Within r²SCAN, Si at the Mo(110)/β-Si3N4(0001) coincidence interface (most stable site, one solute atom per 1.05 nm², matched at 15:2 surface cells, rotated by 19.5°, Si3N4 strained by 3.6% and 1.5%) (remark: an idealized interface, with no sites tried inside the Si3N4) is found to have a r_min(Si–Mo) measured from the solute of 2.56 Å, a r_min(Si–N) measured from the solute of 3.20 Å, a r_min(Si–Si) measured from the solute of 3.53 Å, a Bader charge on the Si solute atom of -0.45 e and a Voronoi cell volume of the Si solute of 17.2 Å³.